Calculated properties

tetragonal NbVW4Mo2 in P-4m2 by DFT (r2SCAN) => average Bader charge of Nb 0.79 e, average Bader charge of V 0.84 e, average Bader charge of W -0.36 e, average Bader charge of Mo -0.09 e
monoclinic AuBi3 in P21/m by r²SCAN+rVV10 (remark: metallic, and in good metals electrons carry most of the heat) => ratio of bulk to shear moduli (K/G) 3.80, compressional wave velocity 2.42 km/s, transverse speed of sound 1.07 km/s, mean sound speed 1.20 km/s, Debye characteristic temperature 117 K, amorphous limit of the lattice thermal conductivity 0.27 W/(m·K)